Calculated properties

Ni₄Au (space group C2/m, monoclinic); r2SCAN meta-GGA; enthalpy of formation 0.18 eV per atom
CaCu2Se2 (space group P-3m1); evGW0@PBEsol; calculated lowest direct band-gap energy E_dir 1.340 eV
tetragonal zircon BiVO₄; revTPSS; calculated band gap E_g 2.52 eV
RbAg₂CuS₂ (space group I4/mmm, tetragonal); DFT (PBEsol); calculated lowest direct band-gap energy E_dir 0.919 eV